First-principles data

According to PBE0-D3(BJ), the gas-phase reaction CoCp(cod) → CoCp + cod (cod: 1,5-cyclooctadiene) has a shortest Co-C distance to the leaving ligand in the reactant of 1.994 Å, a longest Co-C distance to the leaving ligand in the reactant of 2.004 Å, a total Wiberg-Mayer bond order to the leaving ligand of 1.91, a Bader charge on the leaving ligand in the reactant of -0.32 e and an electronic dissociation energy to unrelaxed fragments of 380 kJ/mol.